Calculated properties

[r2SCAN] ordered Ta₀.₇₅Nb₀.₂₅Zn₂ (P3m1): unscreened Drude plasma energy = 2.58 eV, smallest eigenvalue of the unscreened plasma frequency tensor = 2.39 eV, first (lowest) plasmon energy = 17.16 eV, plasmonic figure of merit −ε′/ε″ at 633 nm = 0.22, solar absorptance of an opaque sample = 42 %, visible light transmission (VLT) through a 10 nm film = 26 %
[r2SCAN] ScP₅ (P2₁/m): splitting of the top two valence bands = 0.07 eV
[HSE06] CsTlRhF₆ (P312): calculated E_gap = 0.97 eV
[r2SCAN] Li₃MnCr₂S₆ (C2/m): calculated E_gap = 0.08 eV